DFT results

1. CsNaPH(112̄0) (P3m1), d_slab = 10.2 Å: HISS (remark: doubtful: it includes the strain energy of another functional's geometry) surface energy per unit area 0.3 J/m²
2. Nb₈Fe(010) (Fmmm), d_slab = 9.7 Å: MACE-MPA-0 (machine-learned potential) surface energy per unit area 2.2 J/m²
3. RbNa₄I₅(110) (C2/m), d_slab = 8.8 Å: DFT-PBEsol surface energy per unit area 0.2 J/m²
4. Ca₄Ga₂Al(101̄1) (R3̄m), d_slab = 8.7 Å: DFT (LDA) (remark: doubtful: it includes the strain energy of another functional's geometry) surface energy per unit area 0.9 J/m²
5. In₄SbTe₃(100) (I4/mmm), d_slab = 9.2 Å: DFT (LDA) (remark: doubtful: it includes the strain energy of another functional's geometry) surface energy per unit area 0.4 J/m²
6. Cd₃STe₂(112̄0) (P3m1), d_slab = 4.4 Å: PET-OMAD-S (machine-learned potential) surface energy per unit area 0.2 J/m²
7. BaAg₂Zn₂(100) (I4/mmm), d_slab = 4.7 Å: TM (remark: doubtful: it includes the strain energy of another functional's geometry) surface energy per unit area 0.9 J/m²
8. NiAs-type IrSb(112̄0), d_slab = 10.0 Å: r2SCAN+SOC (remark: doubtful: it includes the strain energy of another functional's geometry) surface energy per unit area 1.1 J/m²
9. La₄InGa₃(112̄0) (R3̄m), d_slab = 13.3 Å: PET-MAD-S 1.6 (machine-learned potential) (remark: doubtful: the cell's symmetry or starting geometry may have kept it from a lower structure) surface energy per unit area 0.9 J/m²
10. CsAuSe₂S(001) (C2/c), d_slab = 14.1 Å: r2SCAN+D3(BJ)+SOC (remark: doubtful: it includes the strain energy of another functional's geometry) surface energy per unit area 0.2 J/m²
11. Si₂CGe(100) (C2), d_slab = 12.0 Å: DFT (LDA) (remark: doubtful: it includes the strain energy of another functional's geometry) surface energy per unit area 1.4 J/m²
12. Ag₂Cu₃(100) (P4/nmm), d_slab = 11.5 Å: hybrid DFT (HSE06) (remark: doubtful: it includes the strain energy of another functional's geometry) surface energy per unit area 1.1 J/m²
13. Tl₄InI₅(010) (Immm), d_slab = 6.9 Å: PET-OMAD-S (machine-learned potential) surface energy per unit area 0.1 J/m²
14. W₄Cr₅(100) (I4/mmm), d_slab = 8.9 Å: hybrid DFT (HSE06) (remark: doubtful: it includes the strain energy of another functional's geometry) surface energy per unit area 3.9 J/m²
15. YTaAl(100) (P4/nmm), d_slab = 6.1 Å: r2SCAN+SOC (remark: doubtful: it includes the strain energy of another functional's geometry) surface energy per unit area 1.8 J/m²
16. NbCoCuIn(110) (F4̄3m), d_slab = 10.8 Å: hybrid DFT (HSE06) (remark: doubtful: it includes the strain energy of another functional's geometry) surface energy per unit area 1.9 J/m²